Computed values

We ran r2SCAN on the Mg-P pair ($\mathrm{Mg_{Si}}$–$\mathrm{P_{Si}}$) in 4H-silicon carbide [P6$_{3}$mc] (most favourable atomic arrangement for each defect charge) (remark: not checked against measurements) and found that its relaxation volume (charge 0) is 4.7 Å³, its slope of the formation energy with tensile biaxial strain in the (001) plane (charge 0) is -118 meV/%, its slope of the formation energy with tensile strain under uniaxial stress along [100] (charge 0, minimum over orientations) is -93 meV/% and its slope of the formation energy with tensile strain under uniaxial stress along [100] (charge 0, maximum over orientations) is -5 meV/%.